Calculated properties

r²SCAN+rVV10 run on Ba3AsP in P21/c finished: hole mass (along c) = 0.45 m_e, hole mass (along b) = 2.2 m_e, hole mass (normal to the bc plane) = 38 m_e
r²SCAN+rVV10 run on BS2 in P21/c finished: hole mass (along b) = 1.3 m_e, hole mass (along c) = 4.7 m_e, hole mass (normal to the bc plane) = 32 m_e
r2SCAN run on RuAsSe in No. 14 finished: hole mass (at 11° from a) = 0.55 m_e, hole mass (along b) = 1.4 m_e, hole mass (at 11° from the normal to the ab plane) = 3.6 m_e
r²SCAN+rVV10 run on C₆H₄Br₂S₃ in No. 14 finished: hole mass (at 16° from the normal to the ab plane) = 2.0 m_e, hole mass (along b) = 2.2 m_e, hole mass (at 16° from a) = 16 m_e
r²SCAN+rVV10 run on LiGaBr3 in P21/m finished: hole mass (at 11° from c) = 1.7 m_e, hole mass (along b) = 7.2 m_e, hole mass (at 11° from the normal to the bc plane) = 7.6 m_e
r²SCAN+rVV10 run on Tl₂Ca₂US₆ in No. 12 finished: hole mass (at 15° from c) = 0.78 m_e, hole mass (along b) = 1.6 m_e, hole mass (at 15° from the normal to the bc plane) = 4.0 m_e
r²SCAN+U run on TlCoFeF6 in P-1 finished: hole mass (along a) = 4.6 m_e
r²SCAN+rVV10 run on BaLaCuTe3 in Cmcm finished: hole mass (along a) = 0.51 m_e, hole mass (along b) = 0.97 m_e, hole mass (along c) = 1.1 m_e
r²SCAN+rVV10 run on Rb₂KCdCl₅ in No. 71 finished: hole mass (along b) = 0.59 m_e, hole mass (along a) = 15 m_e, hole mass (along c) = 24 m_e
r²SCAN+rVV10 run on PaOTeI in No. 160 finished: hole mass (in the ab plane) = 0.75 m_e, hole mass (along c) = 3.3 m_e
r²SCAN+rVV10 run on ZrSn2F8 in C2/m finished: hole mass (at 25° from c) = 3.1 m_e, hole mass (along b) = 4.0 m_e, hole mass (at 25° from [101]) = 4.6 m_e
r²SCAN+rVV10 run on Rb₂La₂USe₆ in No. 12 finished: hole mass (along b) = 33 m_e
r2SCAN run on Cd₂PaNpO₈ in No. 65 finished: hole mass (along a) = 0.77 m_e, hole mass (along c) = 6.6 m_e, hole mass (along b) = 46 m_e
r2SCAN run on Na₃NdY₂S₆ in No. 12 finished: hole mass (at 2° from the normal to the ab plane) = 1.4 m_e, hole mass (across that direction) = 1.3 m_e
r2SCAN run on Sr₃TaN₃ in No. 176 finished: hole mass (in the ab plane) = 46 m_e, hole mass (along c) = 0.43 m_e
r²SCAN+U run on In2CrF6 in P-1 finished: hole mass (at 8° from [1−11]) = 3.8 m_e, hole mass (at 15° from [111]) = 32 m_e, hole mass (at 16° from [1−1−1]) = 45 m_e
r2SCAN run on iron trigallide (FeGa₃) in No. 136 finished: hole mass (in the ab plane) = 2.7 m_e, hole mass (along c) = 0.94 m_e
r2SCAN run on ZrSe2 in P21/m finished: hole mass (at 7° from c) = 0.22 m_e, hole mass (at 7° from the normal to the bc plane) = 0.97 m_e, hole mass (along b) = 1.1 m_e
r²SCAN+rVV10 run on C₂₁H₂₈N₂O₆ in No. 1 finished: hole mass (along a) = 0.74 m_e
r2SCAN run on EuZnIO₆ in No. 149 finished: hole mass (in the ab plane) = 2.8 m_e, hole mass (along c) = 4.6 m_e
r2SCAN run on ordered Hf₀.₅Zr₀.₅GeO₄ in No. 119 finished: hole mass (in the ab plane) = 2.0 m_e, hole mass (along c) = 5.7 m_e
r²SCAN+U run on Sr2NiTeO6 in P21/c finished: hole mass (normal to the ab plane) = 1.3 m_e, hole mass (along b) = 2.1 m_e, hole mass (along a) = 2.4 m_e
r²SCAN+rVV10 run on CsZnCrSe₃ in No. 11 finished: hole mass (at 3° from the normal to the bc plane) = 0.90 m_e, hole mass (along b) = 1.9 m_e, hole mass (at 3° from c) = 3.3 m_e
r2SCAN run on ordered Mg₀.₅Cd₀.₅O in No. 59 finished: hole mass (along b) = 0.66 m_e, hole mass (along c) = 1.5 m_e, hole mass (along a) = 6.1 m_e